DFT results

Formula & Space group & Case & Theory & Remark & Result \\
\hline
LiBi & P4/mmm, tetragonal & - & DFT (PBEsol) & doubtful & electronic density of states near the Fermi level (within about 0.2 eV) 0.322 states/eV per atom \\
In2O & Pn-3m & - & PBE+SOC & - & electronic density of states near the Fermi level (within about 0.2 eV) 0.551 states/eV per atom \\
Cu₂In₃Sn & Amm2, orthorhombic & at 3 GPa & r2SCAN meta-GGA & - & electronic density of states near the Fermi level (within about 0.2 eV) 0.351 states/eV per atom \\
WVS2Se2 & P3m1 & +3% biaxial strain in the (0001) plane & PBE+D3(BJ) & - & electronic density of states near the Fermi level (within about 0.2 eV) 0.304 states/eV per atom; spin polarization near the Fermi level -54.24 %; maximum site-projected spin moment 0.762 μB; E(ε) − E(0) 22.66 meV per atom; average in-plane stress (σ_xx + σ_yy)/2 (tensile > 0) 6.396 GPa \\
WVS4 & P-6m2 & -3% biaxial strain in the (0001) plane, other dimensions held & PBE+D3(BJ) & - & electronic density of states near the Fermi level (within about 0.2 eV) 0.378 states/eV per atom; spin polarization near the Fermi level -17.11 %; maximum site-projected spin moment 0.484 μB; E(ε) − E(0) 27.53 meV per atom; average in-plane stress (σ_xx + σ_yy)/2 (tensile > 0) -8.970 GPa \\
Ru₂Pt & Immm, orthorhombic & - & DFT (PBEsol) & - & electronic density of states near the Fermi level (within about 0.2 eV) 0.819 states/eV per atom; average v_F 4.846 10⁵ m/s \\
TaWCrP3 & P3m1 & - & DFT-LDA & - & electronic density of states near the Fermi level (within about 0.2 eV) 0.568 states/eV per atom \\
MoTiB2 & I41md & - & WC & - & electronic density of states near the Fermi level (within about 0.2 eV) 0.242 states/eV per atom \\
Zr6PdZn & Pm-3 & - & DFT (PBE) & - & electronic density of states near the Fermi level (within about 0.2 eV) 1.301 states/eV per atom \\
Ru₂PtAgAl & I4mm, tetragonal & - & MS2 & - & electronic density of states near the Fermi level (within about 0.2 eV) 1.058 states/eV per atom \\
SnSe (tin monoselenide) & Pm3̄m, cubic & - & r2SCAN meta-GGA & - & electronic density of states near the Fermi level (within about 0.2 eV) 0.463 states/eV per atom; average v_F 6.701 10⁵ m/s; relative energy (rocksalt phase = 0) 304.5 meV per atom \\
TiReS₂Se₂ & P3m1, trigonal & - & DFT-LDA & - & electronic density of states near the Fermi level (within about 0.2 eV) 0.789 states/eV per atom \\